First-principles data

## Dy2GeO5 [#15]
r2SCAN meta-GGA results
number of 5d electrons per dysprosium atom in filled states: 1.2
Dy 5d-band center vs. VBM (occupied states): -2.23 eV
number of 4s electrons per germanium atom in filled states: 0.5
Ge 4s-band center vs. VBM (occupied states): -6.45 eV
number of 4p electrons per germanium atom in filled states: 1.0
Ge 4p-band center vs. VBM (occupied states): -3.67 eV

## SrPdZrTe3 [#11]
r2SCAN+rVV10 results
worst-axis ρ0λ: 450 ×10⁻¹⁶ Ω m²

## KFeTc2O8 [#12]
r2SCAN+U results
volume-normalised absorption cross-section of a small spherical particle in water over 400–700 nm: 1.8 μm²/μm³
volume-normalised absorption cross-section of a small spherical particle in water over 700–1350 nm: 6.6 μm²/μm³

## C6H8Li2O4 [#2]
r2SCAN+rVV10 shifted to the HSE06 gap results
direct absorption onset at α = 1 μm⁻¹: 6.72 eV
theoretical absorption onset energy minus bandgap: 0.02 eV
direct absorption onset at α = 10 μm⁻¹: 7.26 eV
direct absorption coefficient at 589 nm: 0.00 per μm
maximum theoretical PV efficiency for a 0.5-micrometer-thick absorber (direct absorption only): 0.0 %

## L21 Rh2CuSn
r2SCAN meta-GGA results
interband ε2 at 3 eV: 10
interband ε2 at 5 eV: 5.0

## IrGe4 [P3121]
r2SCAN meta-GGA results
N(EF): 0.23 per eV per atom

## Zn7Mo6O24 [#2]
r2SCAN+U results
average Bader volume of Zn: 9.5 Å³
average Bader volume of Mo: 11.3 Å³
average Bader volume of O: 15.3 Å³

## La5Sb4S [#87]
r2SCAN+rVV10 results
number of 5d electrons per lanthanum atom in filled states: 2.0
number of 4f electrons per lanthanum atom in filled states: 0.2
La 4f-band center vs. EF (occupied states): -1.85 eV
number of 5s electrons per antimony atom in filled states: 1.5
Sb 5s-band center vs. EF (occupied states): -9.03 eV
number of 5p electrons per antimony atom in filled states: 3.7

## Ag3SnCl7 [#8]
r2SCAN meta-GGA results
non-SOC r2SCAN band gap: 1.46 eV

## C6H6AgNO3S [#14]
r2SCAN+rVV10 results
me* at 12° from c: 1.3 m0
conduction-band effective mass along b: 1.7 m0
me* (12° from a*): 8.3 m0

## Co3Pt13 [#38]
r2SCAN meta-GGA results
shortest Co–Co distance: 2.66 Å
NN Co–Pt separation: 2.66 Å
shortest Pt–Pt distance: 2.68 Å

## Ba(OH)2·H2O [#26]
r2SCAN+rVV10 results
average QTAIM charge of Ba: 1.63 e
average QTAIM charge of O: -1.32 e
average QTAIM charge of H: 0.58 e

## LaWMoSi2C [#47]
r2SCAN meta-GGA results
C11: 419 GPa
C12: 90.4 GPa
C13: 83.5 GPa
C22: 404 GPa
C23: 84.1 GPa
C33: 300 GPa

## Y3RhIr2Sn3 [#189], 193Ir Mössbauer spectrum
r2SCAN meta-GGA results
Ir Mössbauer shift δ (w.r.t. Ir metal): 0.86 mm/s

## Rb2HgAcF8 [#2]
r2SCAN meta-GGA results
energy above the convex hull: 59 meV/atom
cohesive energy per atom: 3.96 eV per atom
D_calc: 5.57 g cm⁻³
energy of formation including the spin-orbit interaction: -2.923 eV per atom

## Sr2Pt4SnBi3 [#115]
r2SCAN+rVV10 results
atomic volume: 24.7 Å^3/atom